DFT results

When NbSnPb [Cc] is calculated with r²SCAN, the mean bond length at the Sn site for 15-fold coordination is 3.424 Å and the mean bond length at the Pb site for 15-fold coordination is 3.426 Å.